Calculated properties

Interstitial O in Na2PdO2 (space group Immm) was studied in r²SCAN with HSE06 band edges (remark: further charges may be stable), where its ZPL energy for hole capture by the -1 charge state equals 1.67 eV, its reorganization energy for hole capture by the q = -1 defect equals 0.54 eV, its average vibrational quantum for hole capture by a center of charge -1 equals 31 meV, its lower-bound Huang-Rhys factor for capture of a hole by the defect with charge -1 equals 17.6, its classical barrier for nonradiative hole capture in charge state -1 equals 0.60 eV and its peak emission energy E_em for hole capture at charge -1 (if radiative) equals 1.14 eV.
A Cd vacancy (V_Cd) in monoclinic CdHgTe2 (space group No. 8) (2a site, fractional coordinates 0.75, 0, 0.25, growth limit where the defect forms most readily) was studied in r²SCAN+rVV10 with HSE06 band edges, where its formation energy with the Fermi level at midgap equals 1.09 eV.
Within r²SCAN with HSE06 band edges, interstitial H (H_i) in monoclinic InScF4 (space group No. 15) is found to have a (0/−1) thermodynamic transition level above the valence band edge of 2.14 eV and a (0/−1) thermodynamic transition level below the conduction band edge of 1.54 eV.
Within r²SCAN+U, a (110)-oriented tetragonal CrAlSbO6 surface (space group No. 102) (3 O termination above Al2Cr2Sb2O6) is found to have an energy of occupied surface states above the valence band maximum of 0.20 eV, an unoccupied surface-state position below the conduction band edge of 0.12 eV and a mean in-plane tensile surface stress of 1.3 N/m.
Within r2SCAN, a neutral Si vacancy (V_Si) in orthorhombic CrZrSi2 (space group No. 55) (Wyckoff site 4h, x = 0.04, y = 0.62, z = 0.5, silicon-rich growth) is found to have a formation energy of 2.25 eV.
Ga on Ti's site in LiTiF5 (space group C2/c) was studied in r²SCAN with HSE06 band edges (remark: further charges may be stable), where its (0/−1) thermodynamic transition level above the valence band edge equals 3.25 eV and its (0/−1) thermodynamic transition level below the conduction band edge equals 3.12 eV.
The (100) surface of Ca3Ag2Zn (space group P4/mmm) (ending in 3 Ca over Ag2Zn) was studied in r2SCAN, where its WF equals 3.00 eV.
Within r²SCAN+rVV10 with HSE06 band edges, Ti on Al's site in AlSb (space group F-43m) (in the growth that favours it most) is found to have a formation energy with the Fermi level at midgap of 1.69 eV.
Within r²SCAN with HSE06 band edges, Al substituting for Si (Al_Si) in triclinic Y2SrSi3O10 (space group No. 2) (2i Wyckoff site with reduced coordinates (0.17, 0.86, 0.33)) (remark: further charges may be stable) is found to have a full width at half maximum of the emission band at room temperature for electron capture at charge 0 of 0.81 eV.
Sn substituting for In (Sn_In) in CuPt-ordered In2AsP (space group No. 160) (at (0, 0, 0), Wyckoff 3a) was studied in HSE06, where its (+1/0) thermodynamic transition level above the valence band edge equals 0.83 eV and its (+1/0) thermodynamic transition level below the conduction band edge equals 0.00 eV.
Within r2SCAN, the (110) surface of fcc La (space group Fm-3m) (ending in La over La) is found to have a surface energy σ of 0.81 J m-2.
Within r2SCAN, a (100)-oriented CsCl-type AuMg surface (a half-occupied layer of Au termination above Mg) is found to have a WF of 4.36 eV.